{"formula": "monoclinic Cd2 Pb4 Se3 Te3", "sg": "Cm", "case": "external pressure of 1.5 GPa", "xc": "MACE-MPA-0 (machine-learned potential)", "V/N [Å3/atom]": 29}
{"formula": "tetragonal Cu2 Mg1 O4 Ti1", "sg": "I-4", "xc": "hybrid DFT (HSE06)", "formation enthalpy [eV/atom]": -2.0}